| Formula | Space group | Functional | Remark | Result |
|---|---|---|---|---|
| cubic Pb3SnIr2 | Pn-3m | GAM | - | average volume per atom 26 Å^3/atom |
| monoclinic ZrSeS4 | P2/m | r2SCAN+D3(BJ) | - | E_form -0.8 eV atom⁻¹ |
| tetragonal GaInIr2 | P4/mmm | r2SCAN meta-GGA | - | E_form -0.3 eV atom⁻¹ |
| orthorhombic SnZn3Ba2 | Pmm2 | HSE06 hybrid DFT | doubtful: it includes the strain energy of another functional's geometry | E_form -0.3 eV atom⁻¹ |